Computed values

(010)-oriented orthorhombic AlGa2As2Sb surface [Imm2, No. 44], 10.3 Å film
functional: PBEsol
⟨dNN⟩: 2.480 angstrom
slab thickness between the outermost nuclei: 9.057 angstrom
smallest interatomic separation: 2.424 angstrom

(100)-oriented orthorhombic Zn3S2Se surface [Imm2, No. 44], 7.6 Å film
functional: LDA
⟨dNN⟩: 2.261 angstrom
slab thickness between the outermost nuclei: 6.241 angstrom
smallest interatomic separation: 2.221 angstrom

VSiC2 [P3m1], B substituting for Si (site 2 of 2), 1 in 8
functional: LDA
remark: doubtful: it includes the strain energy of another functional's geometry
ΔE_sub: 1.84 eV

(11-20)-oriented rhombohedral BiSb surface [R3m, No. 160], 11.2 Å film
functional: HSE06@PBE
remark: doubtful: the step to a band edge, which was taken from another method's bands, may not hold here
calculated E_gap: 0.26 eV

(11-20)-oriented trigonal AlGa2NP2 surface [P3m1, No. 156], 7.3 Å film
functional: MACE-MPA-0 (machine-learned potential)
surface energy: 0.53 J m⁻²

alpha-BeBr2, neutral missing Br atom, 30-atom cell, Be-rich
functional: PBE+D3(BJ)
defect formation energy: 2.17 eV

(10-10)-oriented trigonal SnPb2SeTe2 surface [P-3m1, No. 164], 15.7 Å film
functional: optB88-vdW
ionisation energy: 4.65 eV

(100)-oriented orthorhombic IrRhO4 surface [Cmmm, No. 65], 9.6 Å film
functional: PBE
surface energy: 1.51 J m⁻²

(110)-oriented B2 AlNi surface, 16.2 Å film
functional: PBE
calculated E_gap: 0.00 eV
observed: bulk AlNi (CsCl structure, Pm-3m): band gap = 0 eV (metallic, no gap)

Mg2CdZn3S6 [P3m1]
functional: mBJ
calculated max. energy gap near EF: 3.355 eV
calculated energy gap between occupied and unoccupied states: 3.355 eV

orthorhombic AlAuSe2 [Pmn21, No. 31], free-standing 2D crystal, 1 layer
functional: PBE+D3
calculated E_gap: 0.72 eV

tetragonal Pb8AuLiRh2 [P422, No. 89]
functional: PBEsol
atomic volume: 22.7 Å³/atom

tetragonal SnHf2SiO8 [I-4m2, No. 119], neutral missing Hf atom (8-fold site), 24-atom cell
functional: HSE06@PBE
calculated energy gap between occupied and unoccupied states: 3.050 eV

(101)-oriented tetragonal Bi2O2Se surface [I4/mmm, No. 139], 11.1 Å film
functional: PBE+D3(BJ)
EA: 3.13 eV

(100)-oriented tetragonal Ag2PrSi2 surface [I4/mmm, No. 139], 4.2 Å film
functional: r2SCAN
remark: doubtful: it includes the strain energy of another functional's geometry
surface energy: 1.31 J m⁻²

orthorhombic Pb4S2TeSe [Fmm2, No. 42]
functional: LDA
reciprocal of the direction-averaged inverse hole effective mass: 0.134 m₀